{"compound": "monoclinic CrRu2Rh6", "space_group": "C2/m", "system": "-1.2% equibiaxial strain in (001)", "method": "GGA-PBEsol", "D(E) averaged from about 0.2 eV below to about 0.2 eV above E_F [states/eV per atom]": 1.077, "E_strain [meV per atom]": 7.703, "⟨σ_∥⟩ (tension positive) [GPa]": -7.961}
{"compound": "orthorhombic WTiSe4", "space_group": "Cmmm", "method": "r2SCAN+rVV10", "D(E) averaged from about 0.2 eV below to about 0.2 eV above E_F [states/eV per atom]": 0.728}
{"compound": "trigonal CoNi2CuSn4", "space_group": "P3m1", "method": "HLE17", "D(E) averaged from about 0.2 eV below to about 0.2 eV above E_F [states/eV per atom]": 0.583}
{"compound": "cubic Pd7Cd", "space_group": "Fm-3m", "system": "-2.4% equibiaxial strain in (110)", "method": "HSE", "D(E) averaged from about 0.2 eV below to about 0.2 eV above E_F [states/eV per atom]": 1.024, "E_strain [meV per atom]": 12.00, "⟨σ_∥⟩ (tension positive) [GPa]": -5.342}
{"compound": "orthorhombic MnFe8Pt", "space_group": "Cmmm", "method": "HLE17", "D(E) averaged from about 0.2 eV below to about 0.2 eV above E_F [states/eV per atom]": 0.682, "spin polarization near the Fermi level [%]": -72.53, "highest spin magnetic moment among all atomic sites [μB]": 3.796}
{"compound": "tetragonal La3Mg4Lu", "space_group": "P4/mmm", "system": "+1.5% equibiaxial strain in (001)", "method": "r2SCAN+D4", "D(E) averaged from about 0.2 eV below to about 0.2 eV above E_F [states/eV per atom]": 1.072, "E_strain [meV per atom]": 1.990, "⟨σ_∥⟩ (tension positive) [GPa]": 0.617}
{"compound": "hexagonal HfAuGa", "space_group": "P-62m", "method": "AM05", "D(E) averaged from about 0.2 eV below to about 0.2 eV above E_F [states/eV per atom]": 0.579}
{"compound": "TaS2", "space_group": "R-3m", "method": "r2SCAN+rVV10", "D(E) averaged from about 0.2 eV below to about 0.2 eV above E_F [states/eV per atom]": 0.509}